Calculated properties

Formula & Space group & Case & Functional & Result \\
\hline
TaMoN2 (tantalum molybdenum nitride) & P-3m1 & - & rev-vdW-DF2 & DOS within ~0.2 eV of EF 0.402 states/eV per atom; average Fermi velocity 6.011 10⁵ m/s \\
YAuPb intermetallic & - & (110) surface slab, approx. thickness 10 Å, Cd instead of the outermost Au & optB86b-vdW & DOS within ~0.2 eV of EF 0.673 states/eV per atom \\